When C2H4P4 (#9) (at 3 GPa) is calculated with HSE06+D3, the computed energy band gap is 1.66 eV. We ran GGA-PBEsol on Ba2RhPdSn4 (#38) and found that its computed energy band gap is 0.00 eV. We ran MS1 on C2H5N11O2 (#2) (at 3 GPa) and found that its computed energy band gap is 2.11 eV. We ran PBE0 on InSc4N5 (I4/m) (-1.5% biaxial strain in the (001) plane) and found that its computed energy band gap is 2.66 eV. When AgGaSe2 (silver selenogallate) (#156) is calculated with MGGAC, the computed energy band gap is 0.94 eV. Experiment gives AgGaSe2 (chalcopyrite, I-42d) a band gap of 1.8 eV (298 K). When CaMnTeSO8 (P3m1) is calculated with HSE, the computed energy band gap is 3.27 eV. We ran GW (G0W0 from PBEsol) on C5H10N2O5 (C2/c) (at 1 GPa) and found that its computed energy band gap is 7.83 eV. When Li3ClI2 (#44) is calculated with PBEsol+D3(BJ), the computed energy band gap is 4.32 eV. We ran N12 on C8O4Se2 (Pnnm) (at 1 GPa) and found that its computed energy band gap is 1.25 eV. When AgCu3Zn4 (#123) (+1.5% [001] uniaxial strain) is calculated with HSE, the computed energy band gap is 0.00 eV. When Cu2MnCl4 (#82) is calculated with evGW0@r2SCAN, the computed energy band gap is 3.27 eV. We ran HSE on In3GaN3Sb (#156) (+1.5% [0001] uniaxial strain, lateral dimensions fixed) and found that its computed energy band gap is 0.00 eV. When TiRu3 (#44) is calculated with LDA, the computed energy band gap is 0.00 eV. We ran HSE12 on In4Al2N5Sb (#156) and found that its computed energy band gap is 0.00 eV. We ran HSE on MgHg2S3 (#9) (+2.4% [010] uniaxial strain) and found that its computed energy band gap is 1.57 eV. We ran BEEF-vdW on HfPdAu (#107) (in the unit cell of HfPdCu) and found that its computed energy band gap is 0.00 eV. When TiNbSn2As2 (#99) is calculated with revTPSS, the computed energy band gap is 0.00 eV. We ran r²SCAN on Ta5W4Mo (P4/mmm) (+1.5% uniaxial strain along [110]) and found that its computed energy band gap is 0.00 eV. We ran HSE on YAlO2S (#99) and found that its computed energy band gap is 4.68 eV. When Hf3In (#194) is calculated with HSE, the computed energy band gap is 0.00 eV. When gamma-tungstia is calculated with HSE, the computed energy band gap is 2.90 eV. Measurements on it find a band gap of 2.7 eV (n-type). When CTe2 (carbon ditelluride) (#136) (at 0.5 GPa) is calculated with rVV10, the computed energy band gap is 0.26 eV. When BeHg4Se3Te2 (#44) is calculated with GGA-PBEsol, the computed energy band gap is 0.00 eV. We ran GGA-PBEsol on Mg3IrO6 (R-3) (-1% biaxial strain in the (0001) plane) and found that its computed energy band gap is 0.00 eV.